Simulation summary

* Al at the Σ11 (113)[1-10] symmetric tilt grain boundary in fcc Au, one solute atom per 0.71 nm²: RPBE (remark: the same calculation in r2SCAN missed its lab check) ΔE_seg for the most stable segregation site, bulk Au substitutional reference (negative = attractive) -0.12 eV